{"compound": "otherwise clean Si(001)-2×1", "system": "band of the bend of SiH bonded to three Si (2 modes per cell) at the reacting site before the step H* + H* → H2(g) (at neighbouring atoms of two dimers in one row (Si-H and Ge-H)), 2.4 nm² cell", "method": "PBEsol", "harmonic wavenumber (intensity-weighted mean) [cm-1]": 581}
{"compound": "α-cristobalite SiO2(101) with 4.9 single silanols per nm²", "system": "band of the twist of SiH2 bonded to I and O (mixed with the rock of SiH2 bonded to I and O; one mode per cell) at the reacting site before the step O-SiH2I* + H2O → O-SiH2(OH)* + HI (earlier: SiH2I2 binds at O-H and loses I as HI), 1.6 nm² cell", "method": "rev-vdW-DF2", "remark": "such values missed their lab check in r2SCAN+rVV10", "harmonic wavenumber [cm-1]": 700}